LiYSe2 (space group R-3m) was studied in r2SCAN, where its conduction-band effective mass parallel to the ab plane equals 0.43 mₑ and its electron effective mass along c equals 0.56 mₑ.
YbCuGa3 (space group C2/m) was studied in r2SCAN, where its unscreened Drude ħω_p equals 5.04 eV, its smallest eigenvalue of the unscreened plasma frequency tensor equals 4.86 eV, its ħω of the lowest plasmon equals 13.83 eV, its plasmonic figure of merit −ε′/ε″ at 633 nm equals 0.04, its opaque-surface solar absorptance α_sol equals 36 % and its luminous transmittance of a 10 nm thick film equals 22 %.
Zr2Fe2In (space group Cmmm) was studied in r2SCAN, where its zirconium 4d occupation number per atom equals 3.1, its Zr 4d-band center vs. EF (occupied states) equals -2.16 eV, its iron 3d occupation number per atom equals 6.8, its Fe 3d-band center vs. EF (occupied states) equals -2.52 eV, its indium 5s occupation number per atom equals 1.2 and its In 5s-band center vs. EF (occupied states) equals -6.04 eV.
K5CoO2Te (space group P4/mmm) was studied in r2SCAN+rVV10, where its conduction-band effective mass equals 0.91 mₑ.
Measurements on Al2O3 (hR10, R-3c) find a band gap of 8.7 eV (ceramic, >99% purity). Measurements on Al2O3 (α, R-3c) find a band gap of 8.8 eV (300 K). Within HSE06, Al2O3 (space group P-31c) is found to have a theoretical minimum direct energy gap of 7.74 eV and a theoretical Eg^SOC of 7.73 eV.
Within r2SCAN, Sr2Cu3AgGa4 (space group P-4m2) is found to have an ε1 at 633 nm of -17 and an ε2 at 633 nm of 12.
Within r2SCAN+U, GdNiO2 (space group C2/m) is found to have a Pugh's ductility index (B/G) of 4.83, a compressional wave velocity of 4.87 km s⁻¹, a transverse elastic wave velocity vt of 1.96 km s⁻¹, a Debye sound velocity vD of 2.22 km s⁻¹, a Debye temperature TD of 262 K and a minimum lattice thermal conductivity κ_min of 0.77 W/m·K.
Sr3CoRuO6 (space group C2/c) was studied in r2SCAN+U, where its avg. Bader charge (Sr) equals 1.59 e, its avg. Bader charge (Co) equals 1.28 e, its avg. Bader charge (Ru) equals 1.73 e and its avg. Bader charge (O) equals -1.30 e.
Within r2SCAN, NiAl6Ge2 (space group P-62m) is found to have an E_f of -0.1 eV atom⁻¹.
Within r2SCAN+rVV10, MnTe (space group F-43m) is found to have a mean atoms-in-molecules (AIM) basin volume for Mn of 17.1 Å^3 and a mean atoms-in-molecules (AIM) basin volume for Te of 44.6 Å^3.
MnPd3Cu4 (space group I4/mmm) was studied in r2SCAN, where its mean atoms-in-molecules (AIM) basin volume for Mn equals 11.2 Å^3, its mean atoms-in-molecules (AIM) basin volume for Pd equals 15.9 Å^3 and its mean atoms-in-molecules (AIM) basin volume for Cu equals 11.7 Å^3.
Within r2SCAN, Ac3Pa2N5S2 (space group I4/mmm) is found to have an energy above the convex hull of 33 meV atom⁻¹, an E_coh per atom of 6.41 eV atom⁻¹, a ρ of 8.78 g/cm^3 and an E_form (SOC) of -1.984 eV atom⁻¹.